adlayer of RhCp on Rh(111), in-plane cell area 1.01 nm² by r2SCAN+rVV10//rev-vdW-DF2 (remark: not checked against measurements; the slab's lower magnetic state isn't used) => mean energy of formation per adsorbate from Rh(s), CH₄(g) and H₂(g) at 1.0 per nm² 5.62 eV, mean energy of formation per adsorbate from Rh(s), CH₄(g) and H₂(g) at 2.0 per nm² 5.66 eV, mean energy of formation per adsorbate from Rh(s), CH₄(g) and H₂(g) at 3.0 per nm² 5.62 eV, mean energy of formation per adsorbate from Rh(s), CH₄(g) and H₂(g) at 4.0 per nm² 5.72 eV
a-InGaZnO₄ at a low density of 5.24 g/cm³, O atom (of a hydroxyl; neighbours Zn at 1.99 Å (which has 4 O), In at 2.19 Å (4 O); H at 0.968 Å; 0.97 Å from the defect) at interstitial H (charge -1; as a hydroxyl; nearest metals In at 2.6 Å, Zn at 2.6 Å, Ga at 3.0 Å, Ga at 3.0 Å and Ga at 3.1 Å) by LAK on r2SCAN geometries (remark: such values missed their lab check; a learned potential made the glass; metals trap two of the electrons, and in HSE06 such forms are almost never as stable as charge +1) => ¹⁷O quadrupolar coupling constant C_Q -6.82 MHz, quadrupolar asymmetry parameter ηQ 0.57
amorphous MoO3 with 4.1 OH per nm² (a model of molybdenum's native oxide), HfCl4 adsorbed on a full inhibitor layer of (dimethylamino)trimethylsilane (bound by SiMe3(NMe2) + H* → SiC3H9* + C2H7N; 2.7 per nm²), less one molecule per cell,, 1.46 nm² cell by ωB97M-V//r2SCAN+rVV10 (remark: not checked against measurements; one patch of a glass that a learned potential made) => molecular ΔE_ads (negative for binding) -1.24 eV
O replacing N at the 180° (101̄0) DW in wurtzite-phase AlN, IDB* boundary (zigzag), defect carrying charge +1, sheet density of one defect per 93 Å², wall translated with a flat profile by PBEsol on r2SCAN+rVV10 geometries (remark: not checked against measurements) => activation energy for motion of an equal area of pristine domain wall 2.868 eV
α-AlF₃(011̄2) carrying one AlF₃ adspecies, ligand transfer F* + BCl3 → Cl* + BFCl2, which hands Cl to the added Al atom (originally bonded to 5 F), surface area of 1.92 nm² per cell by rev-vdW-DF2//r2SCAN+rVV10 (remark: r2SCAN+rVV10 missed its lab check on barriers; a higher saddle may lie on the way; much of the barrier may be the way back from a partly reacted state; the barrier may be largely the molecule's release from another site) => activation energy from the adsorbed state 1.07 eV, TS energy relative to separated reactants 0.28 eV, energy barrier of the back reaction from the adsorbed products 0.84 eV, overall activation energy with desorption included, taken as the largest climb from any state to a later one 1.07 eV
gas-phase reaction ZnMe2(PH3) → ZnMe2 + PH3 by r2SCAN-D4//PBE0-D3(BJ) (remark: not checked against measurements; a ligand is only loosely held) => reaction enthalpy for bond cleavage at 298 K 8.6 kJ mol⁻¹
Ru(0001)-(2×2) with 0.25 ML of O in hcp sites, surface Ru atom (bonded to H, O and 9 Ru; 1.1 Å below the adsorbate-free surface's top heavy atom; one of 2 alike) beside reacted HBr (split into Br (on Ru) and H (on Ru)), adsorbate coverage of 0.99 per nm² by RPBE ΔSCF on r2SCAN+rVV10 geometries (remark: other products may be lower) => Ru 3d5/2 binding energy (referenced to the Fermi level, calibrated to one measured line) 280.07 eV, Ru 3d5/2 BE shift from the substrate signal 0.07 eV
dissociative ionization of gaseous CF₃SO₃H by electron impact to give CF₃SO₂ + OH⁺ + 2 e⁻, parent molecule: trifluoromethanesulfonic acid by PBE0-D3(BJ)//ωB97X-D3(BJ) (remark: not checked against measurements) => thermochemical threshold Eth(0 K) 16.57 eV